First-principles data

We ran DFT (LDA) on CuCo3WTa [No. 160] (-0.5% equibiaxial strain in (0001)) and found that its electronic DOS in a window of about ±0.2 eV centered on the Fermi energy is 1.324 states/eV per atom, its strain energy per atom is 1.023 meV per atom and its average of the two in-plane principal stresses (tension taken as positive) is -2.681 GPa. We ran DFT-PBE on Al5Co [No. 10] (+2% (001) biaxial strain, out-of-plane dimension fixed) and found that its electronic DOS in a window of about ±0.2 eV centered on the Fermi energy is 0.404 states/eV per atom, its strain energy per atom is 7.496 meV per atom and its average of the two in-plane principal stresses (tension taken as positive) is 3.991 GPa. When CdSnSe2 [No. 166] (constrained to the SnHgSe2 lattice) is calculated with DFT-PBE (remark: doubtful), the electronic DOS in a window of about ±0.2 eV centered on the Fermi energy is 0.085 states/eV per atom. When Ag6CS [P-6m2] (on the lattice of Na6CS) is calculated with DFT-PBE, the electronic DOS in a window of about ±0.2 eV centered on the Fermi energy is 0.313 states/eV per atom.